When Ra2LuMoO6 in Immm is calculated with r2SCAN+U, the m*h,∥c is 2.7 m₀, the hole effective mass along the b axis is 4.1 m₀ and the hole effective mass along a is 5.6 m₀. We ran r2SCAN+U on Mn7Si3O14 in P21, no. 4 and found that its hole effective mass along a is 19 m₀. When Tl2HfI4Br2 in C2/m is calculated with r2SCAN+rVV10, the hole effective mass along the b axis is 0.52 m₀, the m*h,∥c is 0.96 m₀ and the effective mass of holes normal to the (100) plane is 9.4 m₀. We ran DFT-r2SCAN on LaHoS3 in P21/m and found that its hole effective mass at 16° from the a* axis is 0.44 m₀, its hole effective mass along the b axis is 1.1 m₀ and its valence-band hole effective mass at an angle of 16° to c is 1.6 m₀. We ran r2SCAN+rVV10 on RbCoNpS3 in P21/m, no. 11 and found that its hole eff. mass (2° from [101]) is 2.5 m₀, its hole effective mass along the b axis is 12 m₀ and its hole eff. mass (4° from [10−1]) is 14 m₀. We ran r2SCAN+U on Na2Fe3F8 in C2/m, no. 12 and found that its hole effective mass along the b axis is 22 m₀. When C10H12N8O4 in C2/c is calculated with r2SCAN+rVV10, the hole effective mass along the b axis is 8.4 m₀. When LiYb2F7 in Cmm2, no. 35 is calculated with DFT-r2SCAN, the m*h,∥c is 6.1 m₀. We ran r2SCAN+rVV10 on C17H16OS in P-1 and found that its hole effective mass along a is 3.9 m₀. We ran r2SCAN+rVV10 on RbDy2CuSe4 in Cmcm, no. 63 and found that its hole effective mass along a is 0.34 m₀, its m*h,∥c is 1.2 m₀ and its hole effective mass along the b axis is 2.2 m₀. We ran r2SCAN+rVV10 on KCu2VBr8 in P-1, no. 2 and found that its valence-band hole effective mass at an angle of 6° to a is 4.9 m₀, its valence-band hole effective mass at an angle of 17° to c is 7.8 m₀ and its effective mass of holes at 17° to the ac-plane normal is 15 m₀. When ordered Hf0.25Zr0.75O2 in P1, no. 1 is calculated with DFT-r2SCAN, the hole effective mass at 4 degrees from the direction perpendicular to the ab plane is 1.2 m₀, the effective hole mass along a direction 4 degrees from the crystallographic b axis is 2.7 m₀ and the hole effective mass at 2° from the a* axis is 7.6 m₀. We ran r2SCAN+U on RbYbCoO3 in Cmcm, no. 63 and found that its hole effective mass along a is 1.5 m₀ and its m*h,∥c is 1.9 m₀. We ran r2SCAN+rVV10 on SrSn3Te4 in Cmmm, no. 65 and found that its m*h,∥c is 0.048 m₀, its hole effective mass along the b axis is 0.069 m₀ and its hole effective mass along a is 0.077 m₀. We ran r2SCAN+rVV10 on MoO2IBr in Cc, no. 9 and found that its m*h,∥c is 0.56 m₀, its effective mass of holes normal to the (100) plane is 0.94 m₀ and its hole effective mass along the b axis is 17 m₀. When CsSrCdBr5 in C2/c, no. 15 is calculated with r2SCAN+rVV10, the hole effective mass at 17 degrees from the direction perpendicular to the ab plane is 2.7 m₀, the hole effective mass along the b axis is 5.5 m₀ and the valence-band hole effective mass at an angle of 17° to a is 8.1 m₀. We ran DFT-r2SCAN on KNpF4 in Cmmm, no. 65 and found that its hole effective mass along the b axis is 33 m₀. When MnGa2MoO6 in C2/c is calculated with r2SCAN+U, the hole eff. mass (12° from [101]) is 4.8 m₀, the hole effective mass along the b axis is 6.3 m₀ and the hole eff. mass (21° from [10−1]) is 13 m₀. When Rb2MgTe2 in Ibam, no. 72 is calculated with r2SCAN+rVV10, the m*h,∥c is 1.0 m₀, the hole effective mass along the b axis is 1.9 m₀ and the hole effective mass along a is 9.7 m₀. When KTl2F3 in Immm is calculated with DFT-r2SCAN, the hole effective mass along the b axis is 0.53 m₀, the hole effective mass along a is 0.72 m₀ and the m*h,∥c is 46 m₀. We ran r2SCAN+rVV10 on Si2HI in P21, no. 4 and found that its hole effective mass along the b axis is 0.24 m₀, its effective mass of holes in the [101] direction is 1.4 m₀ and its hole eff. mass (11° from [10−1]) is 2.8 m₀. We ran r2SCAN+rVV10 on K2PdBr4Cl2 in C2/m, no. 12 and found that its hole effective mass along the b axis is 0.72 m₀, its m*h,∥c is 0.88 m₀ and its effective mass of holes normal to the (100) plane is 35 m₀. When ordered Ge0.5Si0.5O2 in P3121, no. 152 is calculated with DFT-r2SCAN, the ab-plane hole mass is 17 m₀ and the m*h,∥c is 4.3 m₀. When TlNbOBr4 in C2 is calculated with r2SCAN+rVV10, the valence-band hole effective mass at an angle of 4° to c is 0.32 m₀, the hole effective mass at 4° from the a* axis is 1.5 m₀ and the hole effective mass along the b axis is 1.8 m₀.